* low-density amorphous InGaZnO4 (5.53 g/cm³), Ga atom (bonded to 4 O; 3.89 Å from the defect) at an O vacancy holding one H (charge -1; as H on metal; the missing O was bonded to 1 In, 1 Ga and 1 Zn; nearest metals Zn at 1.8 Å, In at 2.4 Å, Ga at 2.8 Å, In at 2.9 Å and Zn at 3.0 Å): LAK on r²SCAN geometries (remark: such values missed their lab check; a learned potential made the glass; metals trap two of the electrons, and in HSE06 such forms are almost never as stable as charge +1; includes a lasting rearrangement of the glass) quadrupole interaction constant C_Q of the ⁷¹Ga nucleus -15.9 MHz
* wurtzite AlN (P63mc), Si on N's site, charge -1, no free-carrier scattering, 1e20 defects/cm³, averaged over directions: PBEsol (partly with r²SCAN force constants) + T-matrix and Boltzmann transport (remark: the same calculation in r2SCAN missed its lab check on dopants that give free carriers; the defect's scattering is probably a little low; the change in the bonds probably reaches beyond the atoms calculated) lattice thermal conductivity κL at 200 K 176 W/(m·K), lattice thermal conductivity κL at 400 K 97.7 W/(m·K), lattice thermal conductivity κL at 600 K 70.4 W/(m·K)